First-principles data

## amorphous SiO₂ with 4.1 OH/nm², TiCl4 adsorbed on a full inhibitor layer of acetic acid (bound by AcOH + OH* → C2H3O2* + H2O; 3.4 per nm²), less one molecule per cell,, at a gas pressure of 10 Pa, in a 1.45 nm² simulation cell
transition-state theory on HSE06-D3(BJ)//r²SCAN+rVV10 results
remark: not checked against measurements; one patch of a glass that a learned potential made; the slab has a lower form; with estimated vibrations
common logarithm of the fraction of sites occupied by the intact molecule at equilibrium at 250 °C, disregarding reactions: -4.5

## amorphous Si3N4 with 4.3 NH2 and 4.3 NH per nm², benzoic acid adsorbed, 1.16 nm² cell, gas at 10 Pa
transition-state theory on rev-vdW-DF2//r²SCAN+rVV10 results
remark: not checked against measurements; one patch of a glass that a learned potential made; the slab has a lower form
common logarithm of the fraction of sites occupied by the intact molecule at equilibrium at 250 °C, disregarding reactions: -3.9